- amorphous ZrO2 on amorphous Al2O3, O atom (bonded to 2 Al at 1.81 to 1.88 Å and 1 Zr at 2.22 Å; 4.4 Å from the defect's centre; 1.5 Å into the amorphous Al2O3 from the interface) at an O vacancy (charge +2; 0.6 Å into the amorphous ZrO2 from the interface) in a stack: HSE06 ΔSCF (remark: atoms' shifts narrowly missed their lab check; one small model of the interface; includes a wider rearrangement of the stack; includes this model's interface dipole) O 1s core-level shift with respect to the mean binding energy in the interior of a-ZrO<sub>2</sub> without the defect 1.71 eV